Computed values

crystal	system	theory	remark	result
H-terminated Si(100)-(2×1) with one H per dimer atom	reaction Si-H* + GaEt3 → Si-Et* + GaHEt2 (ligand's swap with surface hydrogen), cell area 1.18 nm²	HSE06-D3(BJ)//r²SCAN+rVV10	not checked against measurements	energy of adsorption of the unreacted species (exothermic taken as negative) -0.76 eV; reaction energy after byproduct desorption, relative to the separated reactants -0.28 eV; overall reaction energy at the most favourable site found (isolated reactants → isolated products) -0.32 eV; reaction energy from isolated reactants to adsorbed products (before desorption) -0.81 eV; ΔE_des (gaseous product) 0.53 eV
sapphire (Al2O3)	Cu interstitial adjacent to a Ca-for-Al substitution, charge -1, spin 1/2, about C3 symmetry, nucleus: O with 4 Al at 1.80 to 2.00 Å, 4.42 Å from the atom with the most spin, mean of 3 alike	r²SCAN on HSE06 geometries	this charge is never the stable one; in a test radical the isotropic part was over 25% off the all-electron value	Fermi contact hyperfine coupling a_iso of ¹⁷O -12.9 MHz; anisotropic part b of the ¹⁷O hyperfine interaction (A∥ = a_iso + 2b) -0.61 MHz